DFT results

| formula | space group | system | method | remark | result |
|---|---|---|---|---|---|
| [VF(OH)2(H2O)3] dissolved in water | - | octahedral, S = 1 | ωB97M-V/SMD//B3LYP-D4 with no outer waters | - | IAO charge on V 1.44 e; Knizia IAO charge on the ligated F atom -0.70 e; mean net charge per inner-sphere water molecule in the intrinsic atomic orbital basis 0.14 e; mean IAO fragment charge per hydroxido ligand -0.57 e; most positive IAO partial charge among the hydrogen atoms 0.434 e; spin population at the V center 1.98 |
| HfZrO4 | Pc | vacancy of O next to interstitial H, on the O site with 1 Hf + 2 Zr neighbours at a mean 2.11 Å, net spin 0 μB at charge -1 and 1 μB at charge -2, in a metastable form at charge -1 | DD-r2SCAN | a lower electronic state was found; such values missed their lab check | lattice relaxation energy in charge state -1, starting from the relaxed structure of charge state -2 1.03 eV; SHR in charge state -1, from the geometry of charge state -2 34; effective phonon frequency ħΩ for charge state -1 in the -1/-2 configuration coordinate diagram 25 meV; lattice relaxation energy in charge state -2, starting from the relaxed structure of charge state -1 0.90 eV; SHR in charge state -2, from the geometry of charge state -1 27; effective phonon frequency ħΩ for charge state -2 in the -1/-2 configuration coordinate diagram 26 meV |
| bare Ge(100), with buckled dimers (p(2×2)) | - | Hf atom (bonded to 4 I, and to Ge of the surface) of intact adsorbed HfI4, coverage 0.78 per nm² | r2SCAN ΔSCF on r2SCAN+rVV10 geometries | its lab check passed, but had no case like this; its calibration, in a metal, may not carry over; less sure, as electrons probably drifted into a level that the hole pulls down; less sure for a transition metal in a compound | binding energy Eb of the hafnium 4f7/2 level with respect to the vacuum level of the surface without adsorbates (calibrated to one measured line) 21.50 eV |
| otherwise H-covered Si(110) | - | reaction Ge2H6(g) → Ge2H5* + H* (dissociative adsorption) at two top atoms that face each other across a trough (bare Si and bare Si), 1.25 nm² cell | RPBE//r2SCAN+rVV10 | not checked against measurements | E_ads before reaction (negative = bound) 0.24 eV; E(product) − E(separated reactants) -1.95 eV |